Simulation summary

r²SCAN gives Ca3Al3Sn2SbO14 (space group P321, no. 150) a formation energy from the elements of -2.64 eV/atom.
DFT-LDA gives W2SSe3 (space group P3m1) a formation energy from the elements of -0.71 eV/atom.
DFT-LDA gives Y2RePt3Si4 (space group P-4m2, no. 115) a formation energy from the elements of -1.04 eV/atom.
SCAN+rVV10 gives PbPtO3 (space group Cmcm, no. 63) a formation energy from the elements of -0.98 eV/atom.